Computed values

phosphorus-doped oxide (PSG) with 1 P per 8 Si (Si32P4O74 cell), reaction P-O + HBr → P-Br + H-O of one molecule with one P-O bond, in the product formed at one bond taken as typical, 1.54 Å long, attacked P 4-fold coordinated by O, leaving O attached to 1 P and 1 Si at 157° from the bond
functional: r2SCAN+rVV10
remark: the glass is a bond-switching model
net Bader charge of the phosphorus atom under attack: 3.34 e
net Bader charge on the departing O: -1.45 e
Bader charge on the Br atom of the molecule: -0.35 e
Bader charge of the transferred hydrogen: 0.64 e